Within r2SCAN+rVV10 with dielectric-dependent hybrid r2SCAN band edges, cubic BN (110) covered by cubic C (110) (remark: this method missed its lab check) is found to have a conduction band offset Ec(C) − Ec(BN) of 0.88 eV.
Within r2SCAN+rVV10, hexagonal GaN (11-20) covered by chalcopyrite CaGeN2 (001) is found to have an interfacial work of separation of 3.30 J/m2, a shortest film–substrate distance of 1.88 Å and a dipole potential step across the interface of -2.35 eV.
rhombohedral TlBiTe2 (0001) covered by MAX-phase Ti2AlN (0001) was studied in r2SCAN+rVV10, where its shortest film–substrate distance equals 2.71 Å and its dipole potential step across the interface equals 1.17 eV.
Within r2SCAN+rVV10, orthorhombic SrCaSn (100) covered by hexagonal FeSn (0001) is found to have a shortest film–substrate distance of 3.03 Å and a dipole potential step across the interface of 2.46 eV.